Calculated properties

Task: estimate the rigid-ion Morse (force field) result for SnSiO<sub>4</sub> (No. 65) (+3% biaxial strain in the (010) plane, other dimensions held).
Answer: energy relative to the unstrained structure 37.42 meV atom⁻¹ and mean biaxial stress (tension positive) 18.38 GPa